Relaxed structures from a DFT study of Hf(CpH)Cl2 adsorbed on Hf/N-terminated HfN(100)

They can include metastable forms and reference structures, such as a clean host or a free molecule. Learned potentials proposed many of the starting structures, and made any amorphous part.

A slab (C5Cl2H6Hf41N40), relaxed in rev-vdW-DF2 with the first 40 atoms held:
94
Lattice="10.1277 0 0 0 10.1277 0 0 0 25" pbc="T T F"
N 0.01 0 6
Hf 5.074 0 6
N 3.048 1.013 6
Hf 8.112 1.013 6
Hf 1.023 2.026 6
N 6.087 2.026 6
Hf 4.061 3.038 6
N 9.125 3.038 6
N 2.035 4.051 6
Hf 7.099 4.051 6
Hf 0.01 5.064 6
N 5.074 5.064 6
Hf 3.048 6.077 6
N 8.112 6.077 6
N 1.023 7.089 6
Hf 6.087 7.089 6
N 4.061 8.102 6
Hf 9.125 8.102 6
Hf 2.035 9.115 6
N 7.099 9.115 6
Hf 0.01 0 8.265
N 5.074 0 8.265
Hf 3.048 1.013 8.265
N 8.112 1.013 8.265
N 1.023 2.026 8.265
Hf 6.087 2.026 8.265
N 4.061 3.038 8.265
Hf 9.125 3.038 8.265
Hf 2.035 4.051 8.265
N 7.099 4.051 8.265
N 0.01 5.064 8.265
Hf 5.074 5.064 8.265
N 3.048 6.077 8.265
Hf 8.112 6.077 8.265
Hf 1.023 7.089 8.265
N 6.087 7.089 8.265
Hf 4.061 8.102 8.265
N 9.125 8.102 8.265
N 2.035 9.115 8.265
Hf 7.099 9.115 8.265
Hf 8.102 0.998 10.515
Hf 1.026 2.023 10.522
Hf 4.066 3.043 10.521
Hf 7.087 4.075 10.523
Hf 10.12 5.074 10.514
Hf 3.076 6.085 10.511
Hf 9.096 8.097 10.519
Hf 2.048 9.109 10.524
Hf 5.073 10.1 10.523
N 3.056 1.009 10.562
N 6.086 2.025 10.568
N 9.116 3.034 10.56
N 2.033 4.062 10.554
N 5.078 5.066 10.589
N 8.109 6.078 10.554
N 1.023 7.088 10.557
Hf 6.092 7.094 10.641
N 4.061 8.1 10.582
N 7.095 9.117 10.558
N 0.007 10.122 10.56
Hf 0.02 0.005 12.701
Hf 3.039 1.026 12.706
Hf 6.085 2.021 12.703
Hf 9.13 3.035 12.699
Hf 2.017 4.035 12.689
N 3.019 6.059 12.744
Hf 1.01 7.083 12.687
N 5.058 0.019 12.802
N 8.127 1.046 12.791
N 7.099 4.021 12.796
N 0.042 5.046 12.795
Hf 5.04 5.033 12.833
Hf 8.154 6.053 12.816
N 6.088 7.096 12.824
N 9.154 8.112 12.798
N 2.021 9.118 12.84
Hf 7.118 9.151 12.823
N 1.014 2.023 12.852
N 4.053 3.029 12.852
Hf 4.025 8.119 12.864
H 2.902 7.384 14.871
Hf 6.172 7.095 14.971
H 3.711 4.998 15.172
C 3.915 7.315 15.304
Cl 8.281 5.804 15.434
Cl 7.091 9.383 15.429
C 4.371 5.833 15.455
C 5.062 5.81 16.738
C 4.004 7.948 16.712
H 4.285 9.012 16.68
H 5.602 4.941 17.118
C 5.074 7.061 17.33
H 3.056 7.879 17.292
H 5.596 7.293 18.259

A slab (C5Cl2H6Hf41N40), relaxed in rev-vdW-DF2 with the first 40 atoms held:
94
Lattice="10.1277 0 0 0 10.1277 0 0 0 25" pbc="T T F"
N 0.01 0 6
Hf 5.074 0 6
N 3.048 1.013 6
Hf 8.112 1.013 6
Hf 1.023 2.026 6
N 6.087 2.026 6
Hf 4.061 3.038 6
N 9.125 3.038 6
N 2.035 4.051 6
Hf 7.099 4.051 6
Hf 0.01 5.064 6
N 5.074 5.064 6
Hf 3.048 6.077 6
N 8.112 6.077 6
N 1.023 7.089 6
Hf 6.087 7.089 6
N 4.061 8.102 6
Hf 9.125 8.102 6
Hf 2.035 9.115 6
N 7.099 9.115 6
Hf 0.01 0 8.265
N 5.074 0 8.265
Hf 3.048 1.013 8.265
N 8.112 1.013 8.265
N 1.023 2.026 8.265
Hf 6.087 2.026 8.265
N 4.061 3.038 8.265
Hf 9.125 3.038 8.265
Hf 2.035 4.051 8.265
N 7.099 4.051 8.265
N 0.01 5.064 8.265
Hf 5.074 5.064 8.265
N 3.048 6.077 8.265
Hf 8.112 6.077 8.265
Hf 1.023 7.089 8.265
N 6.087 7.089 8.265
Hf 4.061 8.102 8.265
N 9.125 8.102 8.265
N 2.035 9.115 8.265
Hf 7.099 9.115 8.265
Hf 8.119 1.009 10.523
Hf 1.023 2.002 10.523
Hf 4.05 3.022 10.518
Hf 7.103 4.049 10.526
Hf 0.015 5.07 10.522
Hf 3.037 6.098 10.522
N 8.108 6.086 10.549
Hf 6.069 7.099 10.512
Hf 9.15 8.107 10.508
Hf 5.041 10.121 10.52
N 3.042 1.016 10.559
N 6.081 2.02 10.561
N 9.132 3.035 10.558
N 2.035 4.051 10.566
N 5.066 5.059 10.56
N 1.027 7.092 10.592
N 4.061 8.1 10.558
Hf 2.042 9.116 10.64
N 7.096 9.115 10.557
N 0.014 10.125 10.595
Hf 6.093 2.032 12.703
Hf 9.112 3.051 12.703
Hf 2.033 4.042 12.702
Hf 5.079 5.061 12.699
Hf 8.098 6.061 12.685
N 9.099 8.096 12.723
Hf 7.085 9.112 12.688
N 5.098 0.01 12.792
Hf 10.092 0.017 12.836
Hf 3.057 1.042 12.826
N 1.003 2.049 12.797
N 4.073 3.068 12.792
N 3.049 6.041 12.796
Hf 0.998 7.049 12.838
N 6.117 7.076 12.79
Hf 4.086 8.081 12.824
N 2.022 9.11 12.829
N 8.097 1.011 12.852
N 7.089 4.05 12.855
N -0.001 5.054 12.855
H 8.746 7.944 14.83
Hf 2.033 9.107 14.985
Cl 3.047 1.247 15.421
Cl 4.216 7.92 15.415
C 9.335 8.127 15.733
H 0.542 6.26 15.818
C 0.539 7.356 15.797
C 9.915 9.548 15.84
H 9.247 0.288 15.884
H 8.703 7.894 16.62
C 1.208 8.049 16.919
C 0.75 9.377 16.944
H 1.091 0.032 17.621
H 1.963 7.617 17.575

A slab (C5Cl2H6Hf41N40), relaxed in rev-vdW-DF2 with the first 40 atoms held:
94
Lattice="10.1277 0 0 0 10.1277 0 0 0 25" pbc="T T F"
N 0.01 0 6
Hf 5.074 0 6
N 3.048 1.013 6
Hf 8.112 1.013 6
Hf 1.023 2.026 6
N 6.087 2.026 6
Hf 4.061 3.038 6
N 9.125 3.038 6
N 2.035 4.051 6
Hf 7.099 4.051 6
Hf 0.01 5.064 6
N 5.074 5.064 6
Hf 3.048 6.077 6
N 8.112 6.077 6
N 1.023 7.089 6
Hf 6.087 7.089 6
N 4.061 8.102 6
Hf 9.125 8.102 6
Hf 2.035 9.115 6
N 7.099 9.115 6
Hf 0.01 0 8.265
N 5.074 0 8.265
Hf 3.048 1.013 8.265
N 8.112 1.013 8.265
N 1.023 2.026 8.265
Hf 6.087 2.026 8.265
N 4.061 3.038 8.265
Hf 9.125 3.038 8.265
Hf 2.035 4.051 8.265
N 7.099 4.051 8.265
N 0.01 5.064 8.265
Hf 5.074 5.064 8.265
N 3.048 6.077 8.265
Hf 8.112 6.077 8.265
Hf 1.023 7.089 8.265
N 6.087 7.089 8.265
Hf 4.061 8.102 8.265
N 9.125 8.102 8.265
N 2.035 9.115 8.265
Hf 7.099 9.115 8.265
Hf 8.121 1.007 10.525
Hf 1.022 2.001 10.524
Hf 4.05 3.022 10.514
Hf 7.103 4.049 10.525
Hf 0.013 5.068 10.52
Hf 3.039 6.098 10.52
N 8.108 6.087 10.55
Hf 6.068 7.1 10.514
Hf 9.148 8.111 10.509
Hf 5.042 10.119 10.52
N 3.043 1.018 10.557
N 6.082 2.019 10.561
N 9.131 3.034 10.557
N 2.034 4.051 10.566
N 5.066 5.059 10.56
N 1.027 7.093 10.59
N 4.059 8.101 10.561
Hf 2.041 9.12 10.643
N 7.096 9.116 10.558
N 0.013 10.125 10.594
Hf 6.093 2.032 12.702
Hf 9.112 3.053 12.703
Hf 2.032 4.043 12.701
Hf 5.079 5.061 12.698
Hf 8.097 6.06 12.686
N 9.099 8.091 12.728
Hf 7.085 9.11 12.69
N 5.098 0.008 12.793
Hf 3.062 1.042 12.823
N 8.094 1.012 12.846
N 1.003 2.049 12.8
N 4.072 3.068 12.786
N 3.049 6.041 12.793
Hf 0.994 7.049 12.815
N 6.115 7.076 12.796
Hf 4.082 8.078 12.828
N 2.021 9.113 12.835
Hf 10.093 0.02 12.855
N 7.088 4.051 12.855
N 0 5.057 12.857
H 8.738 8.025 14.854
Hf 2.018 9.126 14.993
Cl 3.084 1.253 15.399
Cl 4.187 7.919 15.434
H 9.233 0.496 15.623
C 9.893 9.748 15.68
C 9.276 8.336 15.754
C 0.446 7.556 16.009
H 0.436 6.47 16.132
H 8.588 8.252 16.625
C 0.688 9.708 16.844
C 1.085 8.375 17.042
H 1.02 0.442 17.419
H 1.809 8.027 17.779

A slab (C5Cl2H6Hf41N40), relaxed in rev-vdW-DF2 with the first 40 atoms held:
94
Lattice="10.1277 0 0 0 10.1277 0 0 0 25" pbc="T T F"
N 0.01 0 6
Hf 5.074 0 6
N 3.048 1.013 6
Hf 8.112 1.013 6
Hf 1.023 2.026 6
N 6.087 2.026 6
Hf 4.061 3.038 6
N 9.125 3.038 6
N 2.035 4.051 6
Hf 7.099 4.051 6
Hf 0.01 5.064 6
N 5.074 5.064 6
Hf 3.048 6.077 6
N 8.112 6.077 6
N 1.023 7.089 6
Hf 6.087 7.089 6
N 4.061 8.102 6
Hf 9.125 8.102 6
Hf 2.035 9.115 6
N 7.099 9.115 6
Hf 0.01 0 8.265
N 5.074 0 8.265
Hf 3.048 1.013 8.265
N 8.112 1.013 8.265
N 1.023 2.026 8.265
Hf 6.087 2.026 8.265
N 4.061 3.038 8.265
Hf 9.125 3.038 8.265
Hf 2.035 4.051 8.265
N 7.099 4.051 8.265
N 0.01 5.064 8.265
Hf 5.074 5.064 8.265
N 3.048 6.077 8.265
Hf 8.112 6.077 8.265
Hf 1.023 7.089 8.265
N 6.087 7.089 8.265
Hf 4.061 8.102 8.265
N 9.125 8.102 8.265
N 2.035 9.115 8.265
Hf 7.099 9.115 8.265
Hf 8.112 0.991 10.525
Hf 1.014 2.012 10.516
Hf 4.064 3.034 10.523
Hf 7.105 4.057 10.523
Hf -0.001 5.083 10.526
N 5.07 5.072 10.548
Hf 3.032 6.085 10.509
Hf 6.11 7.093 10.503
Hf 2.003 9.11 10.524
Hf 5.083 10.123 10.525
N 0 0.002 10.565
N 3.045 1.007 10.555
N 6.093 2.023 10.561
N 9.126 3.038 10.566
N 2.028 4.047 10.554
N 8.118 6.082 10.599
N 1.018 7.088 10.565
N 4.061 8.102 10.555
Hf 9.127 8.104 10.607
N 7.106 9.112 10.602
Hf 3.056 1.016 12.701
Hf 6.075 2.036 12.708
Hf 9.122 3.038 12.705
Hf 2.039 4.044 12.695
Hf 5.051 5.05 12.684
N 6.05 7.078 12.727
Hf 4.043 8.096 12.687
Hf 0.035 0.047 12.813
N 8.097 1.026 12.804
N 1.033 2.052 12.795
N 0.006 5.043 12.805
N 3.07 6.063 12.791
Hf 8.077 6.051 12.84
Hf 1.065 7.062 12.813
N 9.129 8.105 12.835
N 2.055 9.121 12.79
Hf 7.056 9.115 12.845
N 5.063 10.126 12.848
N 4.053 3.036 12.855
N 7.089 4.043 12.85
H 6.769 5.933 14.919
H 5.934 8.448 14.924
Hf 9.209 8.133 15.091
Cl 0.118 0.272 15.412
C 7.37 6.744 15.368
Cl 1.267 6.934 15.411
C 6.906 8.158 15.364
C 8.204 6.6 16.541
C 7.493 8.772 16.536
H 8.655 5.644 16.812
H 7.287 9.809 16.804
C 7.867 7.694 17.552
H 8.733 7.979 18.176
H 7.045 7.426 18.261
